Task: estimate the LAK result for tetragonal CuRh2Zn (I-4m2, No. 119).
Answer: N(E) within ~0.2 eV of EF 0.533 states/eV per atom, average vF 3.241 10⁵ m/s, spin polarisation near the Fermi level -28.39 % and largest local spin magnetic moment μ_spin 0.656 Bohr magnetons

Task: estimate the SCAN result for orthorhombic Zr2MgAl (Pmmm, No. 47) (fixed Zr2ZnAl cell).
Answer: N(E) within ~0.2 eV of EF 0.665 states/eV per atom and average vF 3.705 10⁵ m/s

Task: estimate the HISS result for Co2CuAl (I4/mmm) (remark: doubtful: the cell isn't fully relaxed).
Answer: N(E) within ~0.2 eV of EF 0.244 states/eV per atom, spin polarisation near the Fermi level -7.91 % and largest local spin magnetic moment μ_spin 2.159 Bohr magnetons

Task: estimate the r²SCAN+rVV10 result for monoclinic Ta5Cr (C2/m, No. 12) (+2% axial strain in the [001] direction).
Answer: N(E) within ~0.2 eV of EF 1.133 states/eV per atom, energy relative to the unstrained structure 3.638 meV/atom and applied uniaxial stress (σ > 0 for tension) 3.352 GPa

Q: What does PBEsol give for hexagonal MnGa2Al6 (P-62m, No. 189) (remark: doubtful)?
A: The N(E) within ~0.2 eV of EF is 0.335 states/eV per atom.

Task: estimate the HSE06 result for hexagonal V3N (P6322, No. 182) (fixed Co3N cell).
Answer: N(E) within ~0.2 eV of EF 0.631 states/eV per atom

Q: What does WC give for orthorhombic Ti2VSi3 (Amm2, No. 38)?
A: The N(E) within ~0.2 eV of EF is 0.655 states/eV per atom.

Task: estimate the r²SCAN+rVV10 result for VMn2 (C2/m) (remark: doubtful).
Answer: N(E) within ~0.2 eV of EF 0.553 states/eV per atom, spin polarisation near the Fermi level -16.51 % and largest local spin magnetic moment μ_spin 3.436 Bohr magnetons

Q: What does PBEsol+SOC give for tetragonal ZrNi2Si2 (I4/mmm, No. 139) (at 10 GPa)?
A: The N(E) within ~0.2 eV of EF is 0.574 states/eV per atom.

Task: estimate the PBEsol result for La3GaC (Pm-3m) (on the lattice of Gd3GaC).
Answer: N(E) within ~0.2 eV of EF 0.748 states/eV per atom

Task: estimate the optB88-vdW result for trigonal Nb4V2C3 (P31m, No. 157).
Answer: N(E) within ~0.2 eV of EF 0.538 states/eV per atom

Q: What does HSE06 give for tetragonal ordered Zr0.5Ti0.5GeSb (P4mm, No. 99)?
A: The N(E) within ~0.2 eV of EF is 0.319 states/eV per atom.

Task: estimate the LDA+U result for cubic Sr3InO (Pm-3m, No. 221) (fixed Ba3InO cell).
Answer: N(E) within ~0.2 eV of EF 0.928 states/eV per atom

Q: What does HSE06 give for cubic NbFeCoSi (F-43m, No. 216)?
A: The N(E) within ~0.2 eV of EF is 0.112 states/eV per atom, the spin polarisation near the Fermi level is 76.67 % and the largest local spin magnetic moment μ_spin is 1.441 Bohr magnetons.

Q: What does rev-vdW-DF2 give for Ti2InC (P63/mmc) (+3.6% biaxial strain in the (10-10) plane, other dimensions held)?
A: The N(E) within ~0.2 eV of EF is 0.348 states/eV per atom.

Task: estimate the rVV10 result for trigonal ZrNb2Te6 (P-31m, No. 162) (fixed ZrTi2Te6 cell).
Answer: N(E) within ~0.2 eV of EF 0.738 states/eV per atom

Q: What does PBEsol give for trigonal TaNbSiC3 (P3m1, No. 156)?
A: The N(E) within ~0.2 eV of EF is 0.493 states/eV per atom, the Voigt–Reuss–Hill shear modulus is 66.28 GPa, the aggregate Young's modulus Y (VRH) is 179.9 GPa, the single-crystal elastic constant C11 is 352.2 GPa, the single-crystal elastic constant C12 is 122.4 GPa and the single-crystal elastic constant C13 is 138.8 GPa.

Task: estimate the BEEF-vdW result for monoclinic SnPdTe3S (Cm, No. 8).
Answer: N(E) within ~0.2 eV of EF 0.484 states/eV per atom

Task: estimate the HSE06 result for Ca2Zn3La (P4/mmm).
Answer: N(E) within ~0.2 eV of EF 0.670 states/eV per atom

Task: estimate the r²SCAN+SOC result for tetragonal Zr2Ge (I4/mcm, No. 140).
Answer: N(E) within ~0.2 eV of EF 0.438 states/eV per atom

Task: estimate the PBEsol result for hexagonal ScZn2Al3 (P6/mmm, No. 191).
Answer: N(E) within ~0.2 eV of EF 0.458 states/eV per atom, Voigt–Reuss–Hill shear modulus 29.48 GPa, aggregate Young's modulus Y (VRH) 79.10 GPa, single-crystal elastic constant C11 118.8 GPa, single-crystal elastic constant C12 71.62 GPa and single-crystal elastic constant C13 49.70 GPa

Task: estimate the HSE06 result for cubic MgHfPt2 (Fm-3m, No. 225).
Answer: N(E) within ~0.2 eV of EF 0.359 states/eV per atom and average vF 10.01 10⁵ m/s

Q: What does LDA give for orthorhombic TaV2Si6 (C222, No. 21)?
A: The N(E) within ~0.2 eV of EF is 0.488 states/eV per atom.

Q: What does BLYP give for tetragonal Au2AgZn (P4/mmm, No. 123) (at 6 GPa)?
A: The N(E) within ~0.2 eV of EF is 0.276 states/eV per atom and the average vF is 11.29 10⁵ m/s.